First-principles data

We ran r²SCAN on a Li substitutional on Ti in TiSi2 (Cmcm) and found that its q_Bader(Li) is 0.86 e, its magnetic moment on the Li atom is 0 μB, its defect relaxation volume is 0.8 Å3, its minimum Li-Si distance is 2.54 angstrom and its minimum Li-Ti distance is 3.24 angstrom.
When a Li substitutional on Ru in RuSi (Pm-3m) is calculated with r²SCAN, the q_Bader(Li) is 0.83 e, the magnetic moment on the Li atom is 0 μB, the defect relaxation volume is -1.0 Å3, the minimum Li-Si distance is 2.50 angstrom and the minimum Li-Ru distance is 2.90 angstrom.
We ran r²SCAN on a Li substitutional on Ru in Ru2Al3 (I4/mmm) and found that its q_Bader(Li) is 0.82 e, its magnetic moment on the Li atom is 0 μB, its defect relaxation volume is 2.4 Å3, its minimum Li-Al distance is 2.61 angstrom and its minimum Li-Ru distance is 2.79 angstrom.
When Li_i migration in Ni2Si (Pnma) (cell setting with b < a < c) is calculated with r²SCAN, the Q_Bader(Li), lowest-energy state is 0.80 e, the magnetic moment of Li in the lowest-energy state is 0 μB, the ground-state relaxation volume is 13.5 Å3, the shortest Li–Ni interatomic distance in the most stable configuration is 1.93 angstrom and the shortest Li–Si interatomic distance in the most stable configuration is 2.39 angstrom.
When Li_i migration in TiSi (Pnma) (axes b < c < a) is calculated with r²SCAN, the Q_Bader(Li), lowest-energy state is 0.76 e, the magnetic moment of Li in the lowest-energy state is 0 μB, the ground-state relaxation volume is 9.7 Å3, the shortest Li–Ti interatomic distance in the most stable configuration is 2.24 angstrom and the shortest Li–Si interatomic distance in the most stable configuration is 2.32 angstrom.
We ran r²SCAN on the complex formed by a Li substitutional on Ga and an O monovacancy in monoclinic Ga2O3 (charge -2, on the O site with 3 Ga at 1.84 to 1.94 Å and the Ga site with 6 O at 1.94 to 2.07 Å, atom: Li with 5 O at 1.95 to 2.22 Å, part of the defect) (remark: the vacancy's electrons may be shared out unevenly) and found that its ground-state Bader charge of Li is 0.86 e.
We ran r²SCAN on vacancy-mediated migration of Li in OsAl (Pm-3m) (substitutional on the Os site, paired with V_Os) and found that its Q_B(Li, TS) from Bader charge analysis is 0.83 e, its local magnetic moment on Li in the transition state is 0 μB, its relaxation volume at the saddle point is 3.4 Å3, its shortest Li–Al separation in the transition-state geometry is 2.63 angstrom and its shortest Li–Os separation in the transition-state geometry is 2.92 angstrom.
When Li migration by the interstitial mechanism in Ni3Si (Pm-3m) is calculated with r²SCAN, the Q_B(Li, TS) from Bader charge analysis is 0.79 e, the local magnetic moment on Li in the transition state is 0 μB, the relaxation volume at the saddle point is 16.3 Å3, the shortest Li–Ni separation in the transition-state geometry is 1.94 angstrom and the shortest Li–Si separation in the transition-state geometry is 2.27 angstrom.